Simulation summary

[r2SCAN+SOC] orthorhombic Hf2ZrVN4 [Pmm2], on the lattice of Hf2ZrTaN4: mean density of states in a window of roughly ±0.2 eV centred on EF = 0.462 states/eV per atom
[DD-RSH-CAM] Hf3SnO8 [I-42m], +2.4% biaxial strain in the (001) plane: theoretical band gap = 6.28 eV
[vdW-DF2] tetragonal MgAg2TiS4 [I-42m]: hole conductivity effective mass (directional harmonic mean) = 1.840 m_0
[MS2] orthorhombic Rb2AuCl [Cmcm], -2.4% uniaxial strain along [010]: theoretical band gap = 0.60 eV
[sX-LDA] rhombohedral LiCa2AgBr6 [R3]: theoretical min. direct gap = 4.434 eV
[MACE-MPA-0 (machine-learned potential)] tetragonal RhCu2In [P4/mmm]: bulk elastic modulus = 138 GPa
[PBEsol] trigonal ordered Mg0.25Zn0.75S [P3m1], on the lattice of MgCd3S4 (remark: without LO-TO splitting): highest-frequency Γ mode without LO–TO splitting = 305 cm^-1
[r2SCAN] orthorhombic Hf4CN3 [Cmmm] (remark: without LO-TO splitting): highest-frequency Γ mode without LO–TO splitting = 644 cm^-1
[HSE06] MgZn3S3Se [P3m1], on the lattice of CdZn3S3Se: theoretical min. direct gap = 2.681 eV
[PBEsol] monoclinic MoV2N [C2/m] (remark: without LO-TO splitting): highest-frequency Γ mode without LO–TO splitting = 734 cm^-1
[PBEsol] TiRh7 [Fm-3m], +2% biaxial strain in the (001) plane (remark: without LO-TO splitting): highest-frequency Γ mode without LO–TO splitting = 254 cm^-1
[r2SCAN+SOC] tetragonal Hf2Ge [I4/mcm], +0.5% uniaxial strain along [110]: mean density of states in a window of roughly ±0.2 eV centred on EF = 0.323 states/eV per atom, energy difference ΔE with respect to the unstrained lattice = 0.336 meV/atom, uniaxial stress (tension positive) = 1.111 GPa